cubic InP (space group F-43m), uniaxial strain ∥ [110]: -0.75% / Vashishta (force field) / frequency of the lowest Γ-point optical mode (negative values denote imaginary frequencies): 321.7 cm-1